Simulation summary

Within DFT (PBEsol), In5GaSb6 (P3m1) is found to have an atomic volume of 33.6 A^3/atom.